Simulation summary

Calculations on a Mg–Nb defect pair (Mg<sub>Hf</sub>–Nb<sub>Hf</sub>) in baddeleyite-type hafnia (charge -2, spin 1/2, about C1 symmetry, nucleus: O with 1 Nb at 1.92 Å, 1 Mg at 2.05 Å and 1 Hf at 2.08 Å, 1.92 Å from the atom with the most spin) with r2SCAN on HSE06 geometries (remark: in a test radical the isotropic part was over 25% off the all-electron value) yield an isotropic ¹⁷O hyperfine coupling a of -0.10 MHz and an axial ¹⁷O hyperfine coupling b (A∥ = a + 2b) of -5.70 MHz.
Calculations on a substitutional Co impurity at the Al site (Co<sub>Al</sub>) in α-aluminum oxide (R-3c, No. 167) (charge -2, spin 1, about C3 symmetry, nucleus: O with 4 Al at 1.81 to 2.08 Å, 4.23 Å from the atom with the most spin, mean of 3 alike) with HSE06 hybrid DFT yield an isotropic ¹⁷O hyperfine coupling a of -0.89 MHz, an axial ¹⁷O hyperfine coupling b (A∥ = a + 2b) of -0.18 MHz, a net spin on the atom (in its Voronoi cell) of 0.001 electrons and a net p spin on the atom (in its PAW sphere) of 0.001 electrons.